First-principles data

| Formula | Functional | Remark | Height of I relative to the top atomic plane of the clean surface [Å] | Deviation of the iodine atom from the regular lattice position [Å] | Distance between I and the closest Mo atom [Å] | Distance between I and the closest Si atom [Å] | Partial charge on I from Bader analysis [e] | Largest atomic displacement in the host lattice [Å] |
|---|---|---|---|---|---|---|---|---|
| I in place of one Si atom 2.7 Å below the Si-terminated hexagonal MoSi2(10-11) surface | rev-vdW-DF2 | metastable, as a structure with a displaced host atom lies over 1 eV lower | -2.51 | 0.22 | 2.59 | 2.83 | -0.31 | 0.68 |